First-principles data

pristine ruthenium (0001) substrate, surface Ru atom (bonded to 9 Ru, and to N of the adsorbate; 0.4 Å above the adsorbate-free surface's top heavy atom) beside reacted NF3 (split into N (on Ru) and 3 × F (on Ru)), coverage 0.99 per nm² by r2SCAN on r2SCAN+rVV10 geometries (remark: other products may be lower) -> initial-state Bader charge of Ru (no core hole) 0.41 e, final-state partial charge on Ru from Bader analysis, including the charge of the core hole 0.04 e
bare, unpassivated (110) RuAl, Ru atom (bonded to 10 C) of intact adsorbed RuCp2, coverage 1.00 per nm² by r2SCAN on r2SCAN+rVV10 geometries (remark: at best metastable, as a reacted form is lower; a charge-transfer final state, so the main line may lie higher) -> final-state partial charge on Ru from Bader analysis, including the charge of the core hole 0.34 e, increase in the adsorbate's Bader electron population with the core hole (an overestimate of the charge transfer) 0.70